DFT results

HfSSe (P3m1), lattice parameters set to MoSSe values by TASK → mean density of states in a window of roughly ±0.4 eV centred on E_F 0.248 states/eV per atom